Computed values

crystal, system, theory, remark, result
the transition state of the gas-phase protolysis Ir(CH2CHCHCH2)Cp + N2H4 → Ir(CH2CHCHCH2)(NH2NH) + CpH, singlet path, ωB97X-D3(BJ), -, magnitude of the imaginary frequency 1525 cm-1; total Hirshfeld charge on the first reactant's atoms -0.22 e
the transition state of the gas-phase protolysis MoOCl3I + HI → MoOCl2I2 + HCl, singlet path, ωB97X-D3(BJ), -, magnitude of the imaginary frequency 343 cm-1; total Hirshfeld charge on the first reactant's atoms -0.11 e
transition state of the gas-phase addition Mo((CH3)3CN)2Cl2 + HCl → Mo((CH3)3CNH)((CH3)3CN)Cl3, singlet pathway, ωB97X-D3(BJ), -, magnitude of the imaginary frequency 1142 cm-1; total Hirshfeld charge on the first reactant's atoms 0.17 e
gas-phase ligand-exchange TS for SiF4 + SiH2Cl2 → SiHF3 + SiHCl2F, singlet pathway, ωB97X-D3(BJ), -, magnitude of the imaginary frequency 190 cm-1; Si-Si distance (additional bond between the two reactants) 2.74 Å; Si-Si Mayer bond order (additional bond between the two reactants) 0.22; total Hirshfeld charge on the first reactant's atoms -0.10 e
saddle point for gas-phase formation of Ti(SiClF2)(CH3)Cl2 from Ti(CH3)Cl3 and SiF2 by insertion, singlet pathway, ωB97X-D3(BJ), -, magnitude of the imaginary frequency 105 cm-1; total Hirshfeld charge on the first reactant's atoms -0.02 e
saddle point for gas-phase formation of VO(SiCl3)Cl2 from VOCl3 and SiCl2 by insertion, singlet pathway, ωB97X-D3(BJ), -, magnitude of the imaginary frequency 83 cm-1; total Hirshfeld charge on the first reactant's atoms 0.04 e
gas-phase ligand-exchange TS for WF6 + Ga(CH3)3 → W(CH3)F5 + Ga(CH3)2F, singlet pathway, ωB97X-V, -, magnitude of the imaginary frequency 110 cm-1; total Hirshfeld charge on the first reactant's atoms 0.02 e
transition state of the gas-phase ligand exchange Zr(N(CH3)2)4 + BH3 → ZrH(N(CH3)2)3 + BH2N(CH3)2, "singlet pathway, elementary step 2 of 2", ωB97X-D3(BJ), -, magnitude of the imaginary frequency 97 cm-1; total Hirshfeld charge on the first reactant's atoms 0.25 e
transition state of the gas-phase ligand exchange Cu(P(CH3)3)(acac) + SiH3N(CH3)2 → Cu(N(CH3)2)(P(CH3)3) + SiH3OC(CH3)(CHC(CH3)(O)), singlet path; acac: acetylacetonate, ωB97X-D3(BJ), -, magnitude of the imaginary frequency 59 cm-1; Cu-Si distance (additional bond between the two reactants) 2.51 Å; Cu-Si Mayer bond order (additional bond between the two reactants) 0.26; Cu-H distance (additional bond between the two reactants) 1.66 Å; Cu-H Mayer bond order (additional bond between the two reactants) 0.37; total Hirshfeld charge on the first reactant's atoms 0.27 e
transition state for the gas-phase silylation reaction NbI5 + SiH2Cl2 → Nb(SiHCl2)I4 + HI, singlet pathway, ωB97X-D3(BJ), -, magnitude of the imaginary frequency 69 cm-1; Nb-Cl distance (additional bond between the two reactants) 3.08 Å; Nb-Cl Mayer bond order (additional bond between the two reactants) 0.23; total Hirshfeld charge on the first reactant's atoms 0.07 e
the transition state of the gas-phase protolysis Rh(CH2CHCHCH2)Cp + HBr → Rh(CH2CHCHCH2)Br + CpH, singlet path, ωB97X-D3(BJ), -, magnitude of the imaginary frequency 214 cm-1; total Hirshfeld charge on the first reactant's atoms 0.55 e
transition state of the gas-phase abstraction Ru(cymene)(chd) + CH3 → Ru(cyclo[C(CH(CH3)2)CHCHC(CH2)CHCH])(chd) + CH4, "doublet path; chd: 1,3-cyclohexadiene, cymene: p-cymene", ωB97X-D3(BJ), -, magnitude of the imaginary frequency 1790 cm-1; total Hirshfeld charge on the first reactant's atoms 0.00 e; net spin population on the first reactant's atoms 0.48
the transition state of the gas-phase protolysis Si(CH3)3(N(CH3)2) + CH3SH → Si(CH3)3(SCH3) + HN(CH3)2, singlet path, ωB97X-D3(BJ), -, magnitude of the imaginary frequency 66 cm-1; total Hirshfeld charge on the first reactant's atoms 0.27 e
the transition state of the gas-phase ligand exchange Ni(Me-amd)2 + BH3 → NiH(Me-amd) + BH2N(C(CH3)(NCH3))(CH3), "singlet path, step 2 of 2; Me-amd: N,N'-dimethylacetamidinate", ωB97X-D3(BJ), spin-contaminated, magnitude of the imaginary frequency 108 cm-1; total Hirshfeld charge on the first reactant's atoms 0.14 e
gas-phase ligand-exchange TS for BHBr2 + SiH4 → BH2Br + SiH3Br, singlet pathway, ωB97X-D3(BJ), -, magnitude of the imaginary frequency 301 cm-1; B-Si distance (additional bond between the two reactants) 2.44 Å; B-Si Mayer bond order (additional bond between the two reactants) 0.22; total Hirshfeld charge on the first reactant's atoms -0.12 e
transition state of the gas-phase ligand exchange Ir(acac)(cod) + AlI3 → Ir(cod)I + Al(acac)I2, "singlet path, step 1 of 2; acac: acetylacetonate, cod: 1,5-cyclooctadiene", ωB97X-D3(BJ), -, magnitude of the imaginary frequency 56 cm-1; Ir-Al distance (additional bond between the two reactants) 2.48 Å; Ir-Al Mayer bond order (additional bond between the two reactants) 0.50; total Hirshfeld charge on the first reactant's atoms 0.20 e